crystal	case	functional	result
H/Si(110) surface, H-covered everywhere but the reaction site	reaction SiH2Cl2(g) → SiHCl2* + H* (dissociative adsorption) at two top atoms that surface each other across a trough (bare Si and bare Si), surface cell area 1.25 nm²	r²SCAN+rVV10	TS distance between the two Si atoms that become bonded 2.99 Å; d(H–Si) at the TS (bond formed) 2.25 Å; R(Si-H) in the transition-state geometry, bond broken 1.54 Å; lower-bound estimate of the transition structure's imaginary frequency 237 1/cm
clean Ge(001)-(2×1) capped with a single atomic layer of Si	reaction SiH3CH3(g) → SiH2CH3* + H* (dissociative adsorption) at the two atoms of one dimer (bare Si and bare Si), surface cell area 2.56 nm²	r²SCAN+rVV10	TS distance between the two Si atoms that become bonded 2.83 Å; d(H–Si) at the TS (bond formed) 1.60 Å; R(Si-H) in the transition-state geometry, bond broken 1.73 Å; lower-bound estimate of the transition structure's imaginary frequency 140 1/cm
hydrogen-terminated 4H-SiC(11-20) surface	reaction SiH2(g) + H* → SiH3* (insertion in a surface bond) at a surface Si atom, surface cell area 1.07 nm²	r²SCAN+rVV10	TS distance between the two Si atoms that become bonded 2.40 Å; d(Si–H) at the TS (bond formed) 1.60 Å; R(Si-H) in the transition-state geometry, bond broken 1.82 Å; lower-bound estimate of the transition structure's imaginary frequency 312 1/cm